First-principles data

## hydroxylated monoclinic HfO₂(-111) slab with a terminal OH density of 2.3 nm⁻² and a bridging OH density of 2.3 nm⁻², reaction O-H* + MoF6 → O-MoF5* + HF (with that O pulled off the surface), cell footprint 1.31 nm²
ωB97M-V//r2SCAN+rVV10 results
remark: not checked against measurements; the gaseous product is hardly bound there
reaction energy from the separated reactants to the adsorbed products: -2.40 eV